* CH3CCH adsorbed on Ir(100): r²SCAN+rVV10//rev-vdW-DF2 (remark: the same calculation in rev-vdW-DF2 missed its lab check) adsorption energy (negative if bound) -4.03 eV, formation energy (against CH4(g) and H2(g)) 1.28 eV
* CH3CH(CH3)OH adsorbed on (110)-oriented molybdenum after prior adsorption of 2.3 C₅H₅ groups per nm², 1.75 nm² cell: r²SCAN+rVV10//rev-vdW-DF2 (remark: the same calculation in rev-vdW-DF2 missed its lab check on clean surfaces) adsorption energy (negative if bound) -0.96 eV
* Ru(acac)2(CO)2 adsorbed on Ru(0001) precovered with 15.7 Zn per nm², 1.59 nm² cell, acac: acetylacetonate: rev-vdW-DF2 (remark: this method missed its lab check on clean surfaces) adsorption energy (negative if bound) -0.50 eV